- elemental silicon-I, chromium–gallium defect pair (Crᵢ–Ga_Si), charge +1, spin 2, about Cs symmetry, nucleus: Si with 4 Si at 2.33 to 2.36 Å, 4.85 Å from the atom with the most spin, mean of 2 alike: PBEsol on HSE06 geometries spin density integrated over the atom's Voronoi cell 0.023 electrons
- hafnium zirconate (#7), silicon–scandium defect pair (SiHf–ScHf), polar orthorhombic phase, Hf and Zr in alternate (001) planes, charge 0, spin 1/2, about C1 symmetry, nucleus: Si with 6 O at 1.76 to 1.88 Å, part of the defect, 1.76 Å from the atom with the most spin: r²SCAN on HSE06 geometries (remark: a lower, rearranged state exists) spin density integrated over the atom's Voronoi cell -0.013 electrons
- monoclinic HfO2 (P21/c), Sr on Hf's site next to interstitial H, charge 0, spin 1/2, about C1 symmetry, nucleus: Sr with 7 O at 2.30 to 2.49 Å and 1 H at 2.75 Å, part of the defect, 2.36 Å from the atom with the most spin: r²SCAN on HSE06 geometries (remark: this charge is never the stable one) spin density integrated over the atom's Voronoi cell 0.018 electrons
- hexagonal lanthanum sesquioxide, vacancy–strontium defect pair (VO–SrLa), charge 0, spin 1/2, on the O site with 6 La at a mean 2.73 Å, about Cs symmetry, nucleus: La with 7 O at 2.35 to 2.73 Å, 3.82 Å from the atom with the most spin, mean of 2 alike: r²SCAN on HSE06 geometries spin density integrated over the atom's Voronoi cell 0.001 electrons
- monoclinic zirconium(IV) oxide, fluorine–fluorine defect pair (Fᵢ–F_O), charge +1, spin 1/2, on the O site with 3 Zr at a mean 2.09 Å, about C1 symmetry, nucleus: F with 1 O at 2.09 Å, 3 Zr at 2.18 to 2.63 Å and 1 F at 2.24 Å, part of the defect, 2.09 Å from the atom with the most spin: r²SCAN on HSE06 geometries spin density integrated over the atom's Voronoi cell 0.137 electrons
- 4H-carborundum, phosphorus–phosphorus defect pair (PSi–PC), 4H polytype, charge +1, spin 1/2, on the hexagonal site of C and the quasi-cubic site of Si, about Cs symmetry, nucleus: Si with 4 C at 1.88 to 1.90 Å, 2.78 Å from the atom with the most spin: r²SCAN on HSE06 geometries (remark: this charge is never the stable one) spin density integrated over the atom's Voronoi cell 0.043 electrons
- tetragonal rutile tin(IV) oxide, aluminum–aluminum defect pair (AlSn–AlSn), charge 0, spin 1, about C1 symmetry, nucleus: Sn with 6 O at 2.02 to 2.26 Å, 4.86 Å from the atom with the most spin: PBEsol on HSE06 geometries (remark: not a gapped ground state in this method) spin density integrated over the atom's Voronoi cell -0.004 electrons
- wurtzite aluminium nitride, vacancy–yttrium defect pair (VAl–YAl), charge 0, spin 3/2, about Cs symmetry, nucleus: Al with 4 N at 1.87 to 1.88 Å, 1.88 Å from the atom with the most spin, mean of 2 alike: r²SCAN on HSE06 geometries spin density integrated over the atom's Voronoi cell -0.002 electrons
- beta-Ga2O3 (C2/m), Tc on Ga's site, charge +2, spin 1, on the Ga site with 6 O at a mean 2.00 Å, about C1 symmetry, nucleus: Tc with 6 O at 1.84 to 2.05 Å, part of the defect and with the most spin: PBEsol on HSE06 geometries spin density integrated over the atom's Voronoi cell 1.447 electrons
- hafnium(IV) silicate (#141), silicon–silicon defect pair (SiHf–SiHf), charge +2, spin 1, about C1 symmetry, nucleus: Hf with 8 O at 2.08 to 2.33 Å, 4.01 Å from the atom with the most spin: PBEsol on HSE06 geometries spin density integrated over the atom's Voronoi cell -0.009 electrons
- diamond (carbon), substitutional gallium atom (GaC), charge +1, spin 1, about C3v symmetry, nucleus: C with 4 C at 1.52 to 1.55 Å, 2.34 Å from the atom with the most spin, mean of 3 alike: r²SCAN on HSE06 geometries (remark: probably depends on the cell's size) spin density integrated over the atom's Voronoi cell 0.028 electrons
- zinc-blende gallium monoarsenide, palladium replacing gallium (PdGa), charge -1, spin 1, about C3v symmetry, nucleus: Ga with 4 As at 2.42 to 2.46 Å, 4.09 Å from the atom with the most spin, mean of 3 alike: PBEsol on HSE06 geometries (remark: the ground state is unsure; sensitive to the k-mesh) spin density integrated over the atom's Voronoi cell 0.006 electrons
- B1 magnesium monoxide, hydrogen–titanium defect pair (Hᵢ–Ti_Mg), charge 0, spin 1/2, about Cs symmetry, nucleus: Ti with 1 H at 1.62 Å and 6 O at 2.15 to 2.18 Å, part of the defect and with the most spin: PBEsol on HSE06 geometries spin density integrated over the atom's Voronoi cell 0.842 electrons
- wurtzite gallium mononitride, osmium replacing gallium (OsGa), charge 0, spin 1/2, about Cs symmetry, nucleus: Ga with 4 N at 1.93 to 1.95 Å, 3.13 Å from the atom with the most spin, mean of 2 alike: DFT-HSE06 spin density integrated over the atom's Voronoi cell 0.012 electrons, PAW-sphere s spin population of the atom -0.002 electrons, p contribution to the site's PAW-sphere spin magnetisation -0.001 electrons, d-orbital spin population in the atom's PAW sphere 0.004 electrons
- zinc-blende indium monophosphide, phosphorus-on-indium antisite defect (PIn), charge +1, spin 1/2, about C3v symmetry, nucleus: In with 4 P at 2.54 to 2.61 Å, 6.44 Å from the atom with the most spin, mean of 3 alike: DFT-HSE06 (remark: its structure isn't quite that of the measured centre) spin density integrated over the atom's Voronoi cell 0.015 electrons, PAW-sphere s spin population of the atom 0.004 electrons, p contribution to the site's PAW-sphere spin magnetisation 0.006 electrons, d-orbital spin population in the atom's PAW sphere 0.003 electrons
- disilicon dinitride oxide (#36), manganese replacing silicon (MnSi), charge -1, spin 2, about C1 symmetry, nucleus: Mn with 1 O at 1.81 Å and 3 N at 1.87 to 1.96 Å, part of the defect and with the most spin: DFT-HSE06 spin density integrated over the atom's Voronoi cell 3.683 electrons, PAW-sphere s spin population of the atom 0.021 electrons, p contribution to the site's PAW-sphere spin magnetisation 0.058 electrons, d-orbital spin population in the atom's PAW sphere 3.541 electrons
- anatase (titanium(IV) oxide), vanadium replacing titanium, charge 0, spin 1/2, about Cs symmetry, nucleus: Ti with 6 O at 1.90 to 1.99 Å, 3.01 Å from the atom with the most spin, mean of 2 alike: r²SCAN on HSE06 geometries spin density integrated over the atom's Voronoi cell 0.007 electrons
- zinc-blende SiGe, vacancy–tin defect pair (VSi–SnGe), an ordered alloy, charge +1, spin 1/2, about Cs symmetry, nucleus: Ge with 3 Si at 2.40 to 2.44 Å, 3.86 Å from the atom with the most spin, mean of 2 alike: r²SCAN on HSE06 geometries (remark: sensitive to the k-mesh) spin density integrated over the atom's Voronoi cell 0.071 electrons
- rutile germanium(IV) oxide, palladium replacing germanium (PdGe), charge -1, spin 1/2, about C2h symmetry, nucleus: Pd with 6 O at 1.97 to 2.08 Å, part of the defect and with the most spin: PBEsol on HSE06 geometries spin density integrated over the atom's Voronoi cell 0.596 electrons
- quartz (silicon(IV) oxide) (#154), potassium–germanium defect pair (Kᵢ–Ge_Si), charge 0, spin 1/2, about C1 symmetry, nucleus: Si with 4 O at 1.60 to 1.65 Å, 3.3 Å from the atom with the most spin: PBEsol on HSE06 geometries (remark: this charge is never the stable one) spin density integrated over the atom's Voronoi cell 0.005 electrons
- zirconium(IV) silicate (#141), hydrogen–fluorine defect pair (Hᵢ–F_O), charge +1, spin 1/2, about C1 symmetry, nucleus: Si with 4 O at 1.60 to 1.73 Å, 3.11 Å from the atom with the most spin: DFT-HSE06 (remark: this charge is never the stable one) spin density integrated over the atom's Voronoi cell 0.001 electrons
- cubic yttrium sesquioxide, iron replacing yttrium (FeY), charge +1, spin 2, on the Y site with 6 O at a mean 2.28 Å, about Ci symmetry, nucleus: Y with 6 O at 2.22 to 2.39 Å, 3.43 Å from the atom with the most spin, mean of 2 alike: r²SCAN on HSE06 geometries spin density integrated over the atom's Voronoi cell 0.004 electrons
- zinc-blende gallium monophosphide, hydrogen–tellurium defect pair (Hᵢ–Te_P), charge +1, spin 1/2, about Cs symmetry, nucleus: Ga with 4 P at 2.36 to 2.62 Å, with the most spin: PBEsol on HSE06 geometries (remark: this charge is never the stable one) spin density integrated over the atom's Voronoi cell 0.220 electrons
- alpha-Al2O3 (R-3c), Na on Al's site, charge -1, spin 1/2, about C1 symmetry, nucleus: Al with 6 O at 1.78 to 2.03 Å, 1.96 Å from the atom with the most spin: r²SCAN on HSE06 geometries spin density integrated over the atom's Voronoi cell -0.006 electrons